Calculated properties

L10 NiFe, applied [001]–[110] shear of +6.75%; HSE12s; theoretical band gap: 0.00 eV
Nb₅WCr₄ [P4/mmm]; DFT-PBEsol; volume: 14.8 Å³/atom